Calculated properties

compound & space group & system & functional & remark & result \\
\hline
BN & - & recoiling B atom, hexagonal BN structure, bonded to 3 N, 192-atom cell at 0 K, at r2SCAN+rVV10's lattice, kicked along [-0.54 -0.46 1 0.4], 43° from pointing at a bonded neighbour, on a line that passes 0.8 Å from the B atom 5.0 Å ahead, one trajectory after a recoil of 32.6 eV & r2SCAN molecular dynamics & - & displacement of the primary knock-on atom from its lattice site at 2.33 fs 0.55 Å; displacement of the primary knock-on atom from its lattice site at 3.29 fs 0.75 Å; displacement of the primary knock-on atom from its lattice site at 4.83 fs 1.05 Å; displacement of the primary knock-on atom from its lattice site at 7.09 fs 1.46 Å; displacement of the primary knock-on atom from its lattice site at 10.13 fs 1.97 Å; displacement of the primary knock-on atom from its lattice site at 15.65 fs 2.81 Å \\
hydroxylated bixbyite In$_{2}$O$_{3}$(111) substrate with 3.4 × 10¹⁴ bridging OH groups/cm² & - & N atom (in C8H25HfN4; bonded to H, 2 C and Hf; donating an H bond to O) of reacted Hf(NMe2)4 (turned into C8H25HfN4 (with H from the slab, on In and O)), coverage 0.56 per nm² & r2SCAN+rVV10 & other products may be lower & length of the N–H bond 1.05 Å; length of the N–C bond 1.47 Å; length of the N–Hf bond 2.35 Å; H···O distance of the donated hydrogen bond 1.60 Å; Δz above the uppermost heavy atom of the adsorbate-free surface 1.9 Å \\
TaN & P-6m2 & Rh migration by the vacancy mechanism, on Ta's site, paired with a vacancy of Ta & r2SCAN meta-GGA & - & net atomic charge of Rh from Bader analysis, lowest-energy state 0.32 e; magnetic moment of the rhodium atom in the minimum-energy configuration 0 Bohr magnetons; ΔV$_{rel}$ (ground state) -2.7 Å³; closest Rh-N contact in the lowest-energy structure 1.98 Å \\
AlN(0001), with three F for every four top Al atoms & - & surface Al atom (bonded to F and 3 N; 1.8 Å below the adsorbate-free surface's top heavy atom; Al-F 1.66 Å, Al-N 1.88 to 1.91 Å) beside intact adsorbed Hf(NMe2)4, coverage 1.00 per nm² & HSE06 ΔSCF on r2SCAN+rVV10 geometries & its lab check passed, but had no case like this; the slab has an unscreened polarization field; partly dissociated, with a bond stretched by over 18%; the slab's own field lowers the top's lines by roughly 0.55 eV against the substrate's; a bond of the surface opens & aluminum 2p3/2 core-electron binding energy shift (ΔCEBE) from the same level in the substrate -0.38 eV \\
4H-SiC & - & carbon vacancy adjacent to carbon-site oxygen, on the hexagonal site of C and the quasi-cubic site of C, net spin 0 μB at charge +2 and 1 μB at charge +1 & HSE06 hybrid DFT & such barriers missed their lab check, and real ones can be far lower & electron capture barrier from Marcus theory (initial charge state +2) 0.72 eV; classical hole trapping barrier from configuration-coordinate potential energy curves, defect charge +1 before capture 0.35 eV; Marcus barrier for valence-band hole capture by the +1 charge state 0.23 eV \\
luzonite-type AlGa$_{3}$As$_{4}$ & - & aluminum-site chromium, an ordered alloy & r2SCAN with HSE06 band edges & this method missed its lab check & highest thermodynamically stable charge state 1 e \\
rutile SnO2 & P42/mnm & Cu on Sn's site, charge -1, 2 unpaired electrons, no free-carrier scattering, averaged over directions & HSE06 (partly with r2SCAN force constants) + T-matrix and Boltzmann transport & the same calculation in r2SCAN missed its lab check on dopants that give free carriers; the defect's scattering is probably a little low; leaves out scattering by the defect's spin or reorientation & lattice heat conductivity for 1 × 10¹⁷ defects per cubic centimetre at room temperature 47.7 W/m-K; 300 K lattice thermal conductivity at a defect density of 1E18 cm-3 47.6 W/m-K; lattice thermal conductivity at room temperature for a defect concentration of 1 × 10¹⁹ cm⁻³ 46.9 W/m-K; phonon thermal conductivity at room temperature and a defect density of 1 × 10²⁰ cm⁻³ 41.5 W/m-K; phonon heat conductivity for 1 × 10²¹ defects per cubic centimeter at room temperature 24.7 W/m-K \\
hexagonal WC & P$\bar{6}$m2, No. 187 & WC-type structure, in shear on (10-10) along [0001], other stresses relaxed & GGA-PBEsol & - & true shear stress τ at γ = 15.2% 34.9 GPa; true shear stress τ at γ = 17.5% 33.7 GPa \\
Y atom occupying an Ti site in amorphous Ti$_{42}$Si$_{8}$N$_{50}$ & - & mean over sites & PBEsol on r2SCAN geometries & not checked against measurements; a learned potential made the glass; some hops don't start from their lowest state; sites were chosen for an easy hop of the host's atom & vacancy-mediated migration barrier into an adjacent Ti vacancy 0.42 eV \\
dissociation of adsorbed HCHO into adsorbed HCO and H on Cl-precovered Ru(0001) (5.9 Cl atoms per nm²) & - & 1.02 nm² cell & RPBE//rev-vdW-DF2 & - & reaction barrier measured from the adsorbed reactant 0.17 eV; activation energy of the reverse reaction from the separately adsorbed products 0.68 eV; ΔE$_{TS}$ relative to the clean surface (gas-phase reference for both) 0.65 eV \\
amorphous In-Ga-Zn oxide (In:Ga:Zn = 1:4:1) & - & O atom (neighbours Zn at 1.93 Å (which has 5 O), Zn at 1.95 Å (4 O), Ga at 2.05 Å (5 O), In at 2.47 Å (4 O); 3.47 Å from the defect) at an O vacancy (charge 0; the missing O was bonded to 1 In, 1 Ga and 1 Zn; nearest metals Ga at 1.5 Å, In at 1.8 Å, Zn at 2.5 Å, Ga at 3.3 Å and Ga at 3.5 Å), 1 eV broadening, energy scale calibrated to ZnO's measured peak & r2SCAN with half a core hole & not checked against measurements; a learned potential made the glass & O K-edge XANES peak height (absolute cross section, peak 1 of 3) 1.17 Mb; O K-edge absorption cross section at the 2nd of 3 peaks 1.01 Mb; oxygen K-edge X-ray absorption cross section at peak 3 of 3 0.48 Mb \\
monoclinic HfO2 & P21/c & In on Hf's site next to S on O's site, in its lowest form at each charge & r2SCAN meta-GGA & not checked against measurements & relaxation volume at charge +3, Fermi level at the top of the valence band 13.6 Å³; relaxation volume for q = +3, E$_{F}$ at the CBM 16.2 Å³; formation energy shift per percent of tensile biaxial (001) strain, q = +3, at E$_{F}$ = E$_{V}$ -151 meV/%; rate of change of formation energy with axial tensile strain, stress applied along [100] only, charge +3, electron chemical potential at the valence band maximum 36 meV/% \\
HfSiO4 & I41/amd & Si on Hf's site next to Y on Hf's site, charge -1, Cs symmetry & RPBE at r2SCAN's lattice & - & ⟨d(Si–O)⟩ (defect Si, 4 neighbors, 96-site cell, 1 k-point) 1.800 Å \\
diamond-cubic Ge & Fd-3m & Ta on Ge's site & DD-RSH-CAM & - & nearest-neighbour Ta–Ge distance, charge state 0 2.51 Å; Ta displacement from the ideal lattice site, charge state 0 0.19 Å \\
tetragonal Pt$_{2}$Si & I4/mmm, No. 139 & brittle cleavage parallel to the (110) crystallographic plane, with a stepped cut in a cell of 5.58 × 5.96 Å & PBEsol on rescaled r2SCAN geometries & not checked against measurements & work of cleavage into two relaxed surfaces with the energetically most favourable structure found at the r2SCAN level 3.73 J/m^2 \\
low quartz (SiO$_{2}$) & - & silicon-site gallium adjacent to silicon-site gallium, charge -1, spin 1/2, about C1 symmetry & DD-PBE0 on HSE06 geometries & - & sum of Ga atomic spin populations -0.01 electrons; sum of O atomic spin populations 1.01 electrons; sum of Si atomic spin populations 0.00 electrons \\
α-Al2O3 & R-3c & La on Al's site next to Zr on Al's site, charge 0, spin 1/2, about C3 symmetry, nucleus: La with 9 O at 2.15 to 2.95 Å, part of the defect, 3.04 Å from the atom with the most spin & DD-PBE0 on HSE06 geometries & - & ∫(ρ↑ − ρ↓) dV over the atom's Voronoi cell 0.079 electrons \\
reaction Ir(CH2CHCHCH2)(Cp)* → Ir(CH2CHCCH2)(Cp)* + H* on Ir(211) precovered with 7.7 NH per nm² & - & 1.82 nm² cell & rev-vdW-DF2 & the barrier may be too high, as the path starts above the reactants' lowest state & breaking C-H bond distance at the TS 1.50 Å; TS imaginary mode frequency with a frozen slab (absolute value) 706 cm⁻¹; net Bader charge on the adsorbate in the activated complex -0.18 e; ΔZPE‡ (forward) -0.15 eV \\
monoclinic ZrO2 & P21/c & Si on Zr's site next to interstitial O, charge +1, spin 1/2, about C1 symmetry, nucleus: Zr with 7 O at 2.06 to 2.25 Å, 3.01 Å from the atom with the most spin & HSE06 hybrid DFT & the sign means little, as η is near 1 & ⁹¹Zr quadrupole coupling constant C$_{Q}$ -25.3 MHz; EFG asymmetry parameter η 0.95 \\
the reaction SiH3N(CH3)2* → N(CH3)2* + SiH3* on Si-terminated TaSi2(10-12) precovered with 17.7 Ta per nm² & - & 1.53 nm² cell & harmonic transition-state theory on rev-vdW-DF2 & this method missed its lab check on clean surfaces' barriers; an adsorbed state may be short-lived; it may split as it lands; the layer has a lower arrangement that the search missed; may be too fast, as any rise to the separated fragments isn't counted; further bonds break past the saddle & log10 of the forward rate constant in s⁻¹ at 200 °C 11.6; log10 of the forward rate constant in s⁻¹ at 300 °C 11.9; log10 of the forward rate constant in s⁻¹ at 400 °C 12.1 \\
wurtzite ZnS with Mg on 16.7% of the cation sites & - & stress-free, one quasi-random Zn40Mg8S48 cell, uniform polarization reversal through the layered hexagonal structure & HSE06 on r2SCAN+rVV10 geometries & not checked against measurements & ΔE$_{sw}$ (switching barrier) 291.9 meV per formula unit \\
a C dangling bond (backed by three Si, a C adatom over a second-layer C) with P in place of the C near the interface of SiO2 on the polar faces of 4H-SiC & - & 0.4 Å into the amorphous SiO2 from interface 1, the Si face, (0001), of 4H-SiC against SiO2 & HSE06 hybrid DFT & one site in one model; this method missed its lab check & 29Si isotropic hyperfine interaction at the main spin-bearing atom, charge state -1 -776.2 MHz \\
In-Ga-Zn oxide (amorphous, 5:1:6 metal atomic ratio) & - & O atom (bonded to 2 In and 1 Zn; 1.50 Å from the defect) at interstitial H (charge +1; as a hydroxyl; nearest metals In at 2.4 Å, Zn at 2.5 Å, In at 2.6 Å, In at 2.7 Å and In at 3.0 Å) & HSE06 on r2SCAN geometries & such values missed their lab check; a learned potential made the glass & ¹⁷O quadrupolar coupling constant C_Q 2.50 MHz \\
amorphous InGaZnO$_{4}$ with a low mass density of 5.24 g cm⁻³ & - & O atom (bonded to 1 In, 1 Ga and 2 Zn; 3.43 Å from the defect) at interstitial H (charge +1; as a hydroxyl; nearest metals Ga at 2.4 Å, In at 2.6 Å, Zn at 2.7 Å, Ga at 2.9 Å and Zn at 3.4 Å) & LAK on r2SCAN geometries & such values missed their lab check; a learned potential made the glass & ¹⁷O quadrupolar coupling constant C_Q -3.27 MHz \\